DFT results

Crystal  Symmetry  System  Method  Remark  Result
scheelite-type YVO4  I41/a  In substituting for V, 1 in 4  DFT-PBEsol  -  net spin magnetisation per cell 2.001 μB; largest atomic spin magnetic moment 0.300 μB
ordered In$_{0.2}$Ga$_{0.8}$As$_{0.4}$Sb$_{0.6}$  I$\bar{4}$m2, no. 119  tellurium incorporated on the antimony sublattice ($\mathrm{Te_{Sb}}$) (next to 4 Ga), 1 in 15  DFT-r2SCAN  -  a 4.271 angstrom; unit-cell parameter c 30.40 angstrom; mean distance between the dopant and its 4 nearest neighbours 2.740 angstrom; relative variation of the volume per atom 0.884 %
CoTcCl$_{6}$  P$\bar{3}$1m, no. 162  neutral hydrogen interstitial ($\mathrm{H_{i}}$), 24-atom cell  r2SCAN+rVV10  -  largest displacement of a host atom 0.311 angstrom
Pt$_{5}$PdCu$_{6}$  P2/m, no. 10  -  DFT (LDA)  -  average DOS within approximately ±0.4 eV of the Fermi level 1.037 states/eV per atom
HfIrCoAl  F$\bar{4}$3m, no. 216  (110) facet, 8.7 Å film  DFT-PBEsol  -  magnetic moment per atom 0.00 μ_B/atom
FeCoSi  Pnma, no. 62  gallium incorporated on the silicon sublattice ($\mathrm{Ga_{Si}}$), 25% Ga  PBEsol+DMFT  -  largest persistent d-electron local moment in the paramagnet 1.702 μB; maximum instantaneous local moment of a d shell 2.236 μB
ordered SrZnIn$_{2.5}$Ga$_{0.5}$  Amm2, no. 38  -  r2SCAN+SOC  -  average DOS within approximately ±0.4 eV of the Fermi level 0.280 states/eV per atom; formation energy referenced to the I4mm phases of SrZnIn$_{3}$ and SrZnGa$_{3}$ -0.481 meV per atom
CdIn$_{7}$P$_{4}$As$_{3}$Sb  P1, no. 1  close pair  DFT-r2SCAN  -  calculated largest energy gap near the Fermi level 0.223 eV; calculated energy of the lowest unoccupied state relative to the highest occupied state 0.000 eV
Ti$_{3}$Ta$_{4}$SiC$_{4}$  P3m1, no. 156  -  DFT-PBEsol  -  average DOS within approximately ±0.4 eV of the Fermi level 0.480 states/eV per atom
Ti$_{2}$Al  Pnma, no. 62  (001) facet, 12.6 Å film  DFT (LDA)  doubtful: it includes the strain energy of another functional's geometry  E$_{surf}$ 2.23 J/m2
CuInGa$_{3}$  P2$_{1}$/m, no. 11  (010) facet, 5.8 Å film  DFT-r2SCAN  -  vacuum work function 4.49 eV
HfPd$_{5}$Cu$_{2}$  I4/mmm, no. 139  (100) facet, 8.0 Å film  DFT-HSE06  -  vacuum work function 4.41 eV
TaW$_{3}$Mo$_{4}$  Immm, no. 71  (010) facet, 11.2 Å film  EAM (force field)  -  E$_{surf}$ 2.33 J/m2
orthorhombic SiP$_{2}$  Pnma, no. 62  -  HSE06+D3(BJ)  doubtful  average electron effective mass 0.33 m_0
PbSn$_{2}$Te$_{3}$  Immm, no. 71  (100) facet, 11.2 Å film  N12  doubtful: it includes the strain energy of another functional's geometry  E$_{surf}$ 0.24 J/m2
Y$_{2}$Rh$_{5}$As$_{2}$  P4/mmm, no. 123  silver incorporated on the rhodium sublattice ($\mathrm{Ag_{Rh}}$) (14-fold site), 1 in 20  DFT-r2SCAN  -  energy of substitution 0.14 eV
Cs2RuCl5Br  I4mm  neutral bromine vacancy, supercell size: 36 atoms  WC  -  average DOS within approximately ±0.4 eV of the Fermi level 0.489 states/eV per atom; spin polarization near E$_{F}$ -85.04 %; net spin magnetisation per cell 6.994 μB; largest atomic spin magnetic moment 1.320 μB
Mo3S2Se4  -  sheet  DFT-PBEsol  doubtful  electron affinity (EA) 3.66 eV
ordered CaCuP$_{0.5}$As$_{0.5}$  P$\bar{6}$m2, no. 187  -  optB86b-vdW  -  average DOS within approximately ±0.2 eV of the Fermi level 0.151 states/eV per atom
MnCo$_{2}$Bi$_{3}$S$_{6}$  C2/m, no. 12  -  DFT-HSE06  -  calculated energy band gap 0.00 eV
HfZr$_{2}$N$_{3}$  P$\bar{6}$m2, no. 187  neutral interstitial nitrogen ($\mathrm{N_{i}}$), 48-atom cell, from the pure elements  PET-OMAD-S (machine-learned potential)  -  defect formation energy 2.87 eV
Ti$_{3}$AlO  Cmcm, no. 63  (110) facet, 11.6 Å film  DFT-PBEsol  -  vacuum work function 3.49 eV
NiSn$_{2}$  Pnma, no. 62  (010) facet, 6.0 Å film  PET-OMat-S (machine-learned potential)  -  E$_{surf}$ 0.63 J/m2
CrAlSe$_{3}$  Cmc2$_{1}$, no. 36  sheet, 1 layer  DFT-HSE06  -  electron affinity (EA) 4.89 eV
WC-type MoC  -  silver incorporated on the molybdenum sublattice ($\mathrm{Ag_{Mo}}$), 1 in 18  DFT-PBEsol  -  energy of substitution 5.20 eV
Ag2CuTiS4  I-42m  V substituting for Ti, 1 in 4  DFT (LDA)  -  average DOS within approximately ±0.4 eV of the Fermi level 0.479 states/eV per atom
hexagonal ZrO  P$\bar{6}$2m, no. 189  (10$\bar{1}$1) facet, 7.8 Å film  DFT (LDA)  -  average DOS within approximately ±0.2 eV of the Fermi level 0.381 states/eV per atom
Cr$_{4}$SnS$_{8}$  F$\bar{4}$3m, no. 216  (001) facet, 5.0 Å film  DFT-HSE06  -  magnetic moment per atom 0.92 μ_B/atom
ordered CaZn$_{2}$In$_{0.5}$Ga$_{1.5}$  P$\bar{4}$m2, no. 115  neutral zinc vacancy ($\mathrm{V_{Zn}}$) (site 1 of 3), 30-atom cell  r2SCAN+rVV10  -  average DOS within approximately ±0.4 eV of the Fermi level 0.348 states/eV per atom
Cs2K2CdP2  R-3m  -  DFT-PBEsol  -  average electron effective mass 0.30 m_0
Ag$_{4}$CuIn  P4/mmm, no. 123  (110) facet, 4.2 Å film  DFT-PBEsol  -  E$_{surf}$ 1.04 J/m2
Ba$_{2}$Se$_{3}$  P$\bar{1}$, no. 2  -  DFT-HSE06  -  calculated smallest direct gap 2.215 eV